Within CHGNet 0.3.0 (machine-learned potential), tetragonal Cr1 Cu2 Ge1 Se4 in I-42m (-3% biaxial strain in the (001) plane) is found to have a strain-induced change in total energy of 3.119 meV atom⁻¹ and an average of the two in-plane principal stresses (tension taken as positive) of -0.754 GPa. Within PET-OMAD-S (machine-learned potential), orthorhombic Mo3 Ta1 in Immm (+2% uniaxial strain along [001], other dimensions held) is found to have a strain-induced change in total energy of 6.575 meV atom⁻¹ and a uniaxial stress (+ tensile, − compressive) of 6.566 GPa. cubic Pt1 W3 in Pm-3n (+2% biaxial strain in the (001) plane, other dimensions held) was studied in PET-OMAD-S (machine-learned potential), where its strain-induced change in total energy equals 26.56 meV atom⁻¹ and its average of the two in-plane principal stresses (tension taken as positive) equals 13.06 GPa. monoclinic Mo1 O6 Sr3 in P2$_{1}$/c (-1% biaxial strain in the (100) plane) was studied in CHGNet 0.3.0 (machine-learned potential), where its strain-induced change in total energy equals 0.994 meV atom⁻¹ and its average of the two in-plane principal stresses (tension taken as positive) equals -1.055 GPa. Within PET-OMat-S (machine-learned potential), NbRuCoPt in Pmmm (+1.5% biaxial strain in the (001) plane) is found to have a strain-induced change in total energy of 7.448 meV atom⁻¹ and an average of the two in-plane principal stresses (tension taken as positive) of 5.373 GPa. Within r2SCAN, orthorhombic Ag2 S1 Se2 Sn1 in Cmc2$_{1}$ (+2.25% shear strain between [010] and [100]) is found to have a strain-induced change in total energy of 0.466 meV atom⁻¹ and a shear stress component of 0.248 GPa. Within SevenNet-0 (machine-learned potential), Mg2Ge2P3As in Pm (-3% uniaxial strain along [001]) is found to have a strain-induced change in total energy of 2.796 meV atom⁻¹ and a uniaxial stress (+ tensile, − compressive) of -1.243 GPa. orthorhombic Ge1 Pd1 S1 in Pca2$_{1}$ (+0.75% biaxial strain in the (010) plane) was studied in optPBE-vdW, where its strain-induced change in total energy equals 1.277 meV atom⁻¹ and its average of the two in-plane principal stresses (tension taken as positive) equals 1.618 GPa. Within r²SCAN+D3(BJ), triclinic I2 S2 Zr1 in P-1 (+1.5% biaxial strain in the (001) plane, other dimensions held) is found to have a strain-induced change in total energy of 2.702 meV atom⁻¹ and an average of the two in-plane principal stresses (tension taken as positive) of 0.968 GPa. Within HSE06, HfTiGe2O8 in Imm2 (+1.5% biaxial strain in the (001) plane, other dimensions held) (remark: doubtful: two programs disagree under PBEsol) is found to have a strain-induced change in total energy of 6.539 meV atom⁻¹. Within PBEsol, rhombohedral Au1 O2 Rh1 in R-3m (+5.4% shear strain between [1-100] and [0001]) is found to have a strain-induced change in total energy of 3.740 meV atom⁻¹ and a shear stress component of 1.800 GPa. Within PET-MAD-S 1.6 (machine-learned potential), tetragonal Al1 K1 O4 Si1 in I-4 (-1% biaxial strain in the (001) plane) is found to have a strain-induced change in total energy of 1.033 meV atom⁻¹ and an average of the two in-plane principal stresses (tension taken as positive) of -1.081 GPa. Within PBEsol, rhombohedral Cs1 I3 In1 in R-3 (-1.5% biaxial strain in the (0001) plane) is found to have a strain-induced change in total energy of 1.776 meV atom⁻¹ and an average of the two in-plane principal stresses (tension taken as positive) of -0.410 GPa. Within PBEsol, tetragonal As1 In2 P1 in P4/mmm (+2.25% shear strain between [001] and [110]) (remark: doubtful: the k-mesh, or the interpolation on it, may be too coarse) is found to have a strain-induced change in total energy of 0.512 meV atom⁻¹ and a shear stress component of 0.434 GPa. monoclinic C$_{6}$H$_{4}$ClNO in P2$_{1}$ (+2% biaxial strain in the (100) plane, other dimensions held) was studied in CHGNet 0.3.0+D3(BJ) (machine-learned potential) (remark: doubtful: it relaxed to a cell whose proportions differ from the given one's by over 8%), where its strain-induced change in total energy equals 0.720 meV atom⁻¹ and its average of the two in-plane principal stresses (tension taken as positive) equals 0.507 GPa. Within PET-MAD-S 1.6 (machine-learned potential), BaSe2Mo2O11 in Cmc21 (+2.25% biaxial strain in the (010) plane) is found to have a strain-induced change in total energy of 5.083 meV atom⁻¹ and an average of the two in-plane principal stresses (tension taken as positive) of 2.341 GPa. NaNbWO6 in P-421m (+0.5% biaxial strain in the (001) plane) was studied in PET-MAD-S 1.6 (machine-learned potential), where its strain-induced change in total energy equals 0.506 meV atom⁻¹ and its average of the two in-plane principal stresses (tension taken as positive) equals 1.298 GPa. Within MACE-MPA-0 (machine-learned potential), B2PAs in R3m (-2.4% biaxial strain in the (10-10) plane) is found to have a strain-induced change in total energy of 16.44 meV atom⁻¹ and an average of the two in-plane principal stresses (tension taken as positive) of -8.780 GPa. orthorhombic Ag1 Co7 in Fmm2 (+2% biaxial strain in the (001) plane) was studied in EAM (force field), where its strain-induced change in total energy equals 6.769 meV atom⁻¹ and its average of the two in-plane principal stresses (tension taken as positive) equals 4.407 GPa. rhombohedral Al1 La1 O6 Sc1 Y1 in R3 (+1.6% biaxial strain in the (0001) plane) was studied in MACE-MPA-0+D3(BJ) (machine-learned potential), where its strain-induced change in total energy equals 7.411 meV atom⁻¹ and its average of the two in-plane principal stresses (tension taken as positive) equals 6.203 GPa. BiSb3S2Se2Te2 in Pm (-3.6% uniaxial strain along [100]) was studied in rev-vdW-DF2, where its strain-induced change in total energy equals 6.744 meV atom⁻¹ and its uniaxial stress (+ tensile, − compressive) equals -2.018 GPa. orthorhombic As2 In3 P1 in Imm2 (-1.6% biaxial strain in the (001) plane) was studied in r2SCAN, where its strain-induced change in total energy equals 3.868 meV atom⁻¹ and its average of the two in-plane principal stresses (tension taken as positive) equals -1.413 GPa. Within MACE-MPA-0 (machine-learned potential), cubic I1 Li6 O5 P1 in F-43m (+3% biaxial strain in the (001) plane) is found to have a strain-induced change in total energy of 7.532 meV atom⁻¹ and an average of the two in-plane principal stresses (tension taken as positive) of 3.196 GPa. zircon-type gadolinium orthovanadate (-0.75% biaxial strain in the (100) plane) was studied in PET-OMat-S (machine-learned potential), where its strain-induced change in total energy equals 1.471 meV atom⁻¹ and its average of the two in-plane principal stresses (tension taken as positive) equals -2.234 GPa. SC16 gallium monoarsenide in Pa-3 (-1.5% uniaxial strain along [111]) was studied in GFN1-xTB (tight binding), where its strain-induced change in total energy equals 1.352 meV atom⁻¹ and its uniaxial stress (+ tensile, − compressive) equals -1.254 GPa. Within r2SCAN, TlVF8 in Amm2 (+1% uniaxial strain along [001]) is found to have a strain-induced change in total energy of 0.062 meV atom⁻¹ and a uniaxial stress (+ tensile, − compressive) of 0.259 GPa. Within PET-OMat-S (machine-learned potential), monoclinic Pd7 Sn3 in C2/m (+3% biaxial strain in the (001) plane, other dimensions held) is found to have a strain-induced change in total energy of 24.56 meV atom⁻¹ and an average of the two in-plane principal stresses (tension taken as positive) of 7.075 GPa. Within PET-OMat-S (machine-learned potential), orthorhombic Ba1 F6 Pb1 Sr1 in Imm2 (+2% uniaxial strain along [100]) is found to have a strain-induced change in total energy of 1.488 meV atom⁻¹ and a uniaxial stress (+ tensile, − compressive) of 1.295 GPa. orthorhombic Pt3 Ti2 in Cmcm (+1.6% uniaxial strain along [001]) was studied in PET-MAD-S 1.6 (machine-learned potential), where its strain-induced change in total energy equals 2.796 meV atom⁻¹ and its uniaxial stress (+ tensile, − compressive) equals 3.594 GPa. Within PET-OMat-S (machine-learned potential), hexagonal Co2 Nb1 in P6$_{3}$/mmc (+0.8% biaxial strain in the (0001) plane) is found to have a strain-induced change in total energy of 1.998 meV atom⁻¹ and an average of the two in-plane principal stresses (tension taken as positive) of 3.078 GPa. triclinic CH$_{3}$F$_{2}$NOS in P-1 (-1% biaxial strain in the (100) plane) was studied in r²SCAN+D4, where its strain-induced change in total energy equals 0.121 meV atom⁻¹ and its average of the two in-plane principal stresses (tension taken as positive) equals -0.172 GPa. pyrite-type platinum dinitride (-1.6% biaxial strain in the (001) plane) was studied in LDA, where its strain-induced change in total energy equals 13.92 meV atom⁻¹ and its average of the two in-plane principal stresses (tension taken as positive) equals -16.05 GPa.